{"compound": "reaction IrCp(CO)2* → IrCp(CO)* + CO* on Ir(211) precovered with 7.7 CO per nm²", "system": "1.82 nm² cell", "method": "rev-vdW-DF2", "remark": "this method missed its lab check on clean surfaces' barriers; an adsorbate's ring lies on the surface, and has nearly left its metal; an adsorbed state may be short-lived", "forward activation barrier from the adsorbed reactant [eV]": 0.08}